Simulation summary

Q: What does ωB97M-V//r²SCAN+rVV10 give for SiMe3(NMe2) adsorbed on α-cristobalite SiO2(101) with 4.9 Si-CH3 per nm² (coverage 0.61 per nm², intact) (remark: not checked against measurements)?
A: The adsorption energy, defined as E(adsorbate/surface) − E(surface) − E(free adsorbate) is -0.49 eV.

Task: estimate the r²SCAN+rVV10 result for WCl6 on fluorinated α-Al2O3(0001) with 15.3 bridging F/nm² (coverage 0.73 per nm², intact) (remark: not checked against measurements).
Answer: adsorption energy, defined as E(adsorbate/surface) − E(surface) − E(free adsorbate) -0.38 eV

Q: What does r²SCAN+rVV10 give for MeOH adsorbed on Si(100)-(2×1), with one Cl on each dimer atom (coverage 0.85 per nm², intact) (remark: not checked against measurements)?
A: The adsorption energy, defined as E(adsorbate/surface) − E(surface) − E(free adsorbate) is -0.23 eV.

Q: What does ωB97M-V//r²SCAN+rVV10 give for CoCp(CO)2 adsorbed on hydroxylated monoclinic HfO2(-111), with 2.3 terminal OH and 2.3 bridging OH per nm² (coverage 0.76 per nm², intact) (remark: not checked against measurements; a bond of the surface opens)?
A: The adsorption energy, defined as E(adsorbate/surface) − E(surface) − E(free adsorbate) is -0.99 eV.